Computed values

Ta7Mo (P4/mmm), +2% (001) biaxial strain
functional: EAM (force field)
E_strain: 10.21 meV per atom
mean in-plane stress (negative in compression): 4.626 GPa

Ta5Pd2 (I4/mmm), +2.4% uniaxial deformation along [100]
functional: EAM (force field)
E_strain: 3.085 meV per atom
uniaxial stress (+ tensile, − compressive): 2.449 GPa

full-Heusler ZrCo2Ga, +1% (001) biaxial strain
functional: PET-OMat-S (machine-learned potential)
E_strain: 2.030 meV per atom
mean in-plane stress (negative in compression): 2.300 GPa

Cs2Te3 (Cmc2_1), -2% uniaxial deformation along [100]
functional: MACE-MPA-0 (machine-learned potential)
remark: doubtful: it relaxed to a cell whose proportions differ from the given one's by over 8%
E_strain: 0.683 meV per atom
uniaxial stress (+ tensile, − compressive): -0.211 GPa

Sb8Se5STe6 (Cm), -1.5% uniaxial deformation along [100]
functional: rev-vdW-DF2
E_strain: 0.693 meV per atom
uniaxial stress (+ tensile, − compressive): -0.485 GPa

GaIn3N2Sb2 (Pm), +2.4% uniaxial deformation along [001]
functional: GGA-PBEsol
remark: doubtful
E_strain: 2.939 meV per atom

Mn2Ga2Si (P-3m1), -3% (0001) biaxial strain
functional: PET-OMat-S (machine-learned potential)
E_strain: 20.26 meV per atom
mean in-plane stress (negative in compression): -7.553 GPa

Mg3Y3Au2Cu (P-62m), -2.4% (11-20) biaxial strain
functional: PET-OMat-S (machine-learned potential)
E_strain: 6.755 meV per atom
mean in-plane stress (negative in compression): -2.048 GPa

tungsten (W), under uniaxial strain of -2.25% in the [111] direction, other dimensions fixed
functional: EAM (force field)
E_strain: 17.93 meV per atom
uniaxial stress (+ tensile, − compressive): -22.51 GPa

Hf2Zr6ON (Fm-3m), +0.5% uniaxial deformation along [110]
functional: SevenNet-0 (machine-learned potential)
E_strain: 0.160 meV per atom
uniaxial stress (+ tensile, − compressive): 0.555 GPa

Cd4ZnSTeSe3 (C2), under uniaxial strain of +2.4% in the [010] direction, other dimensions fixed
functional: Stillinger-Weber (force field)
E_strain: 4.226 meV per atom
uniaxial stress (+ tensile, − compressive): 2.053 GPa

Nb2SnReSe8 (Cm), under uniaxial strain of +2.25% in the [010] direction, other dimensions fixed
functional: r2SCAN+rVV10
E_strain: 4.391 meV per atom
uniaxial stress (+ tensile, − compressive): 2.770 GPa

Ti5TaSb2 (P-4m2), +1% uniaxial deformation along [001]
functional: MACE-MPA-0 (machine-learned potential)
E_strain: 1.094 meV per atom
uniaxial stress (+ tensile, − compressive): 1.971 GPa

HfTiPd2Ni2Al2 (Pmn2_1), -1% (001) biaxial strain
functional: PET-MAD-S 1.6 (machine-learned potential)
E_strain: 0.780 meV per atom
mean in-plane stress (negative in compression): -0.878 GPa

Pb3SSe2 (P-3m1), +0.75% (0001) biaxial strain
functional: r2SCAN meta-GGA
E_strain: 0.736 meV per atom
mean in-plane stress (negative in compression): 0.571 GPa

AgIn2F7 (R-3m), -2.25% uniaxial strain along [0001], other dimensions held
functional: GGA-PBEsol
E_strain: 3.237 meV per atom
uniaxial stress (+ tensile, − compressive): -3.398 GPa

SC16 gallium(III) arsenide, +2.4% (001) biaxial strain
functional: GFN1-xTB (tight binding)
E_strain: 8.387 meV per atom
mean in-plane stress (negative in compression): 2.444 GPa

KSeO4 (P-1), +1.5% uniaxial deformation along [100]
functional: GGA-PBEsol
E_strain: 0.037 meV per atom
uniaxial stress (+ tensile, − compressive): 0.215 GPa

magnesium aluminum oxide spinel, -1.5% biaxial (110) strain at constant perpendicular cell length
functional: rigid-ion Morse (force field)
E_strain: 6.650 meV per atom
mean in-plane stress (negative in compression): -7.805 GPa

BeCu4S5 (R3m), +1% biaxial (11-20) strain at constant perpendicular cell length
functional: MACE-MPA-0 (machine-learned potential)
E_strain: 1.871 meV per atom
mean in-plane stress (negative in compression): 1.704 GPa

La2CoNiCu2Si4 (P4mm), -1.5% (110) biaxial strain
functional: r2SCAN meta-GGA
E_strain: 4.580 meV per atom
mean in-plane stress (negative in compression): -2.957 GPa

δ-gallium(II) selenide, +1.2% uniaxial deformation along [1-100]
functional: rev-vdW-DF2
E_strain: 0.837 meV per atom
uniaxial stress (+ tensile, − compressive): 0.975 GPa

Ga6PAs5 (C2), under uniaxial strain of +3% in the [100] direction, other dimensions fixed
functional: SevenNet-0 (machine-learned potential)
E_strain: 6.234 meV per atom
uniaxial stress (+ tensile, − compressive): 2.809 GPa

Sb4Se3 (R-3m), +3% (0001) biaxial strain
functional: r2SCAN+D3(BJ)
E_strain: 11.94 meV per atom
mean in-plane stress (negative in compression): 2.228 GPa